Computed values

TiRuZn4 (space group No. 216) by r²SCAN -> Ti 3d orbital occupancy per atom 3.1, occupied Ti 3d band center relative to the valence band maximum -2.03 eV, Ru 4d orbital occupancy per atom 7.8, occupied Ru 4d band center relative to the valence band maximum -2.17 eV, Zn 3d orbital occupancy per atom 9.9, occupied Zn 3d band center relative to the valence band maximum -7.90 eV
Cs2Tl3Cl5 (space group No. 12) by r2SCAN + spin-orbit coupling -> spin splitting ΔE_VB 0.00 meV, spin-splitting parameter α of the valence band 0.00 eV Å, conduction band spin-splitting energy 0.00 meV, conduction band spin splitting parameter α_c 0.00 eV Å
C7H15NaO7Te (space group No. 4) by r2SCAN+rVV10 -> stiffness matrix element C46 3.5 GPa
Ti8MoAl2 (space group No. 12) by r²SCAN -> E_f -0.19 eV/atom
V2MoRu3 (space group No. 123) by r²SCAN -> saturation magnetisation μ_0M_s 0.085 T, DOS spin polarization at E_F 34 %
Mg2TiRh5B2 (space group No. 127) by r²SCAN -> absorptive part of the interband relative permittivity at 3 eV 17, absorptive part of the interband relative permittivity at 5 eV 9.1
NdRuSi2 (space group No. 11) by r²SCAN -> principal EFG component V_zz at the Ru site -3.19 ×10²¹ V/m², EFG asymmetry parameter η at the Ru site 0.24, Ru quadrupolar coupling constant C_Q (absolute value) 35.5 MHz, highest Ru NQR frequency 10.5 MHz
Sr2PtGaN (space group No. 11) by r²SCAN -> stiffness matrix element C46 3.3 GPa